Calculated properties

Al(acac)(CH3)2 adsorbed on Mo(110), acac: acetylacetonate by rev-vdW-DF2 (remark: some starts fell apart, so it may be short-lived) => shortest bond from adsorbate H to surface Mo 2.04 Å, shortest bond from adsorbate C to surface Mo 2.23 Å, shortest bond from adsorbate O to surface Mo 2.12 Å, longest Al-C bond length within the adsorbate 1.99 Å, longest C-C bond length within the adsorbate 1.51 Å, longest Al-O bond length within the adsorbate 1.86 Å